Task: estimate the HSE06 result for Hᵢ in Ag₄CdS₇Si₂ (Cc).
Answer: transition level above valence band (+1/-1) 1.39 eV and transition level below conduction band (+1/-1) 0.99 eV

Q: What does HSE06 give for Br_{O} in praseodymium oxide bromide (PrOBr) (P4/nmm) (remark: further charges may be stable; 4f levels left out)?
A: The transition level above valence band (+1/0) is 4.96 eV and the transition level below conduction band (+1/0) is 0.57 eV.

Task: estimate the r2SCAN with HSE06 band edges result for O_{N} in Br₃CLiN₂Sr₂ (Fd3̄m) (remark: further charges may be stable).
Answer: transition level above valence band (+1/-1) 3.73 eV and transition level below conduction band (+1/-1) 1.49 eV

Task: estimate the DD-RSH-CAM result for Va_{P} in AsCa₄OP (I4mm) (remark: further charges may be stable).
Answer: transition level above valence band (+3/+2) 0.37 eV, transition level below conduction band (+3/+2) 1.96 eV, transition level above valence band (+2/+1) 1.13 eV, transition level below conduction band (+2/+1) 1.21 eV, transition level above valence band (+1/0) 2.34 eV and transition level below conduction band (+1/0) 0.00 eV